Simulation summary

Within optB88-vdW, Ti₃CuAl₂ in Pm is found to have a density of states N(E) averaged over approximately EF ± 0.2 eV of 0.710 states/eV per atom.